First-principles data

- C3GaGeNSi2 (Pm): SCAN (remark: doubtful: it includes the strain energy of another functional's geometry) energy of mixing from GaSi3C3N and GaGe3C3N in the Pm structure -14.43 meV/atom